PtPdNi2 (space group No. 160), (11-20) facet, slab thickness = 6.7 Å
functional: HSE06 hybrid DFT
computed band gap: 0.00 eV

ordered CdSe0.5Te0.5 (space group No. 8), (010) facet, slab thickness = 6.7 Å
functional: r2SCAN meta-GGA
ionization potential (IP): 5.80 eV

scheelite-type yttrium orthovanadate, neutral yttrium monovacancy, 24-atom supercell, referenced to the pure elements
functional: HSE06 hybrid DFT
remark: doubtful: it includes the strain energy of another functional's geometry
defect formation enthalpy ΔHf: 16.26 eV

YTi2Rh3 (space group P4/mmm), (101) surface, 8.8 Å film
functional: DFT-LDA
computed band gap: 0.00 eV

PbSn2Te3 (space group Immm), (010) surface, 15.9 Å film
functional: SCAN+rVV10
conduction band minimum below the vacuum level: 3.83 eV

CaMg2Cu4, (100)-oriented film, ca. 8 Å thick, in the ordered crystal's own setting, outermost Cu sites occupied by Au
functional: HSE06 hybrid DFT
computed band gap: 0.00 eV

zircon (ZrSiO4), selenium-for-oxygen substitution, 1 of 32 replaced
functional: MS0
computed largest eigenvalue gap in the neighborhood of the Fermi level: 3.722 eV
computed gap between the highest occupied and lowest unoccupied levels: 3.722 eV
experimental value: undoped ZrSiO4 (body-centred tetragonal, I41/amd): band gap = 6.5 eV (approximate)

ZrMo6P4 (space group No. 187)
functional: r2SCAN meta-GGA
volume: 14.8 Å³ per atom